Computed values

Crystal  Case  Functional  Remark  s contribution to the local spin moment in the PAW sphere [electrons]  p spin population ρp inside the atom's PAW sphere [electrons]  d-orbital spin population in the atom's PAW sphere [electrons]
amorphous form of InGaZnO₄  Ga atom (neighbours O at 1.86, 1.92, 1.96 and 1.98 Å; nearest metal Zn at 2.71 Å; 1.91 Å from the defect) with the most spin in its sphere at an O vacancy (charge +1; the missing O was bonded to 1 In, 1 Ga and 2 Zn; nearest metals Zn at 1.6 Å, Ga at 1.9 Å, Zn at 2.3 Å, In at 3.0 Å and Ga at 3.2 Å)  LAK on r2SCAN geometries  a learned potential made the glass; the structure isn't a minimum in HSE06; this form is never the stable one in HSE06  0.061  0.080  0.013